PBEsol run on Ta4CN3 in P63/mmc, compare: mixture finished: volume V from the PBE functional revised for solids (PBEsol) = 10.69 Å³/atom, PBEsol formation enthalpy ΔH_f at 0 K = -1.146 eV/atom
HSE06 run on Zr₂VCo₂IrGeBi₂ in Imm2, no. 44 finished: calculated direct band gap = 1.73 eV
r²SCAN run on (110)-oriented Ti₂O₃F₂ surface in Cmmm, no. 65 finished: surface energy = 0.63 J/m²
r²SCAN run on Zr2CN in P63/mmc finished: bulk modulus K = 235 GPa
r2SCAN+rVV10 run on RuSc₆NaI₁₂ in P1, no. 1 finished: net spin moment = 0.15 μ_B/atom
r²SCAN run on InCdBaLiSe₄ in I4̄, no. 82 finished: mass density = 5.06 g/cm³, E_compound − E_competing phases = 29 meV/atom, cohesive energy (E_coh) = 3.44 eV/atom
r²SCAN run on ordered Ba₂Sn₀.₅Ge₀.₅ in P2₁/m, no. 11 finished: bulk modulus K = 22 GPa
r2SCAN+rVV10 run on SnCuPdLi in F4̄3m, no. 216 finished: volume = 15.0 Å³/atom
r²SCAN run on Ti₃LiO₄ in Amm2, no. 38 finished: bulk modulus K = 192 GPa
DD-RSH-CAM with spin-orbit coupling run on SbO₅P in P4/n, no. 85 finished: offset of the lowest direct gap above the band gap calculated with DD-RSH-CAM = 0.58 eV
r²SCAN run on (212)-oriented tetragonal VPbO₃ surface (remark: may be polar) finished: surface energy = 0.74 J/m²
HSE06 run on DyKSe₂ in R3̄m, no. 166 (remark: 4f levels left out) finished: calculated direct band gap = 3.64 eV, calculated band gap with SOC = 2.60 eV
PBEsol run on CuIr₂Ge in Fm3̄m, no. 225 finished: shear modulus G = 84 GPa, elastic modulus (E) = 227 GPa
r²SCAN run on SnGa₂MgN₄ in P4̄2₁c, no. 114 finished: mass density = 5.57 g/cm³, E_compound − E_competing phases = 67 meV/atom, cohesive energy (E_coh) = 4.24 eV/atom
r²SCAN run on Ti₉GeS₁₆ in P3̄m1, no. 164 finished: formation energy per atom = -1.47 eV/atom
r2SCAN with spin-orbit coupling run on germanium ditelluride in I4̄2d, no. 122 finished: r2SCAN spin splitting at the conduction band minimum = 19 meV, valley splitting energy at the top of the valence band with the r2SCAN meta-GGA = 0.000 meV
r²SCAN run on Zr₇NaSi₇Te₇ in Fmmm, no. 69 finished: average surface energy γ_avg of the Wulff particle = 0.27 J/m², proportion of the equilibrium particle surface occupied by the dominant facet type = 81 %, equilibrium crystal shape (ECS) flatness = 8.3, degree of elongation of the equilibrium particle shape = 1.05, ECS sphericity = 0.49
PET-MAD run on (001)-oriented Co₅EuP₃ surface in Cmcm, no. 63 finished: non-dissociative N₂ adsorption energy for structures optimised and evaluated with a machine-learning interatomic potential = -1.07 eV
r²SCAN run on Hf2O(PO4)2 in Cmce finished: shear modulus G = 71.9 GPa, elastic modulus (E) = 189 GPa
r²SCAN run on Ba7CuAl17Se32 in P1 finished: bulk modulus K = 31 GPa
HSE06 run on Pb₂BaO₃ in P3̄, no. 147 finished: calculated direct band gap = 3.03 eV
HSE06 run on Sb2TeSe2 in R3m finished: calculated direct band gap = 0.65 eV, calculated band gap with SOC = 0.33 eV
r2SCAN+rVV10 run on Hf₂MgBa₂K₂O₅F₆ in P4/nmm, no. 129 finished: net spin moment = 0.00 μ_B/atom
r²SCAN run on SnAl₂CdAs₄ in I4̄, no. 82 finished: shear modulus G = 35 GPa, elastic modulus (E) = 89 GPa